DFT results

ωB97M-V//r²SCAN+rVV10 predicts that aniline adsorbed on 2×1-reconstructed Si(100) with both atoms of each dimer terminated by one H apiece (1.18 nm² cell) (remark: not checked against measurements) has a molecular adsorption energy (negative if bound) of -0.46 eV. r²SCAN with semicore states gives an O atom (bonded to 2 Ga and 1 Zn at 1.80 to 1.99 Å) in amorphous indium gallium zinc oxide with an atomic ratio of In:Ga:Zn = 1:4:1 (defect-free, quenched sample 1) (remark: such values missed their lab check; a learned potential made the glass) a NQCC C_Q for ¹⁷O of 4.79 MHz. HSE predicts that silver in an interstitial position (Ag_{i}) in beta-silicon nitride [P63/m] (net spin 0 μB at charge -1 and 1 μB at charge -2) (remark: one charge is never the lowest (negative U)) has a transition level ε(2-/-) measured from the VBM of 5.35 eV and a transition level ε(2-/-) measured down from the CBM of 0.41 eV. LAK on r²SCAN geometries predicts that an O atom (bonded to 1 In and 2 Ga; 3.22 Å from the defect) at an O vacancy (charge 0; the missing O was bonded to 1 Ga and 3 Zn; nearest metals Ga at 1.6 Å, Zn at 1.7 Å, Zn at 2.5 Å, Zn at 2.6 Å and Zn at 3.7 Å) in amorphous InGaZnO4 of low density (5.24 g/cm³) (remark: such values missed their lab check; a learned potential made the glass) has a NQCC C_Q for ¹⁷O of 4.80 MHz. ωB97X-D3(BJ) gives gaseous SeO2(OH)2⁺ (doublet, cation of: dihydroxodioxoselenium) a maximum Hirshfeld spin population on a single terminal O atom bonded to the central Se of 0.88 and a Hirshfeld spin population ρ_s of each hydroxo group of 0.00. RPBE//rev-vdW-DF2 gives splitting of chemisorbed Al(CH3)F2 into adsorbed Al(CH3)F and a fluorine adatom on Al-terminated RuAl(100) (remark: this method puts whole depositions too far uphill) an energy change of the surface reaction, each species adsorbed on its own of 0.67 eV. r²SCAN+rVV10 gives one Ar atom in glassy Al2O3 (at one cell's lowest site, centred 2.31 Å from the nearest atom of the undisturbed glass, closest contact Ar to O 2.54 Å, at rest) (remark: a learned potential made the glass) a harmonic vibrational frequency of the guest's highest mode with the glass atoms frozen of 250 cm⁻¹, a 2nd highest harmonic vibrational wavenumber of the guest in the rigid glass of 170 cm⁻¹ and a rigid-host harmonic frequency ω of guest mode 3 (in descending order of frequency) of 90 cm⁻¹. GGA-PBEsol gives substitutional Si on the Ni sublattice paired with a single Ni vacancy in Ni3Si (trinickel silicide) [Pm-3m] (remark: the same calculation in r2SCAN missed its lab check on diffusion in compounds) a migration barrier E_m of 1.03 eV and an activation energy for diffusion (formation + migration), stoichiometric crystal at 300 °C of 3.66 eV. r²SCAN+rVV10 gives ethanethiol adsorbed on clean NiAl(110) (coverage 1.08 per nm², intact) an E_def,surf of 0.23 eV, an adsorbate deformation energy of 0.01 eV, an E_int between the deformed adsorbate and surface of -1.06 eV and an E_ads,nl (nonlocal dispersion part of the adsorption energy) of -0.28 eV. RPBE-D3//r²SCAN+rVV10 gives CF3COOH on an amorphous HfO2 film surface with [OH] = 6.7 nm⁻² (coverage 0.84 per nm², reacted: split into C2O2F3 (on Hf) and H (on O), 1 O-H bond opened) (remark: not checked against measurements; one small patch, and a learned potential made the glass; other products may be lower) a reactive adsorption energy from the gas (negative if exothermic) of -1.23 eV. r²SCAN+rVV10 gives the ligand transfer O* + SOCl2 → O-SOCl* + Cl*, which hands Cl to a top Si atom (originally bonded to 4 O) on a-SiO2 with 1.4 free OH/nm² (1.45 nm² cell) (remark: one patch of a glass that a learned potential made; the site is in a strained three-membered ring; the surface is metastable, as it has a lower form) a net Bader charge on the reacting Si atom at the saddle point of 3.25 e, a net Bader charge on the reacting O atom at the saddle point of -1.47 e, a net Bader charge on the reacting S atom at the saddle point of 1.84 e and a net Bader charge on the reacting Cl atom at the saddle point of -0.45 e. r²SCAN on r²SCAN+rVV10 geometries predicts that the reaction Si-CH3 + NH3 → Si-NH2 + CH4 of one molecule with one Si-CH3 bond in amorphous organosilicate dielectric (SiCOH) averaging 0.67 methyl groups per silicon atom (simulated as Si27C18O45H54) (at one 1.83 Å bond picked for a low product, with the attacked Si bonded to 3 O and 1 C, and the leaving C to 3 H and 1 Si at angles of 110°, 111° and 113° to the bond) (remark: barely checked against measurements; the glass is a bond-switching model; probably about 0.2 eV too low, to judge by coupled cluster on molecules) has an energy of the activated complex relative to the free gas and the bare glass of 2.15 eV and an activation barrier ΔE‡ referenced to the molecule's most stable precursor state at the bond of 2.20 eV.